cristobalite-like germanium diselenide (space group I4̄2d), Pb_{Ge}
functional: r2SCAN+rVV10 with HSE06 band edges
remark: a further charge may be stable
maximum stable charge state, q_max: 0.00 e
lower end of the stable charge-state range: -2 e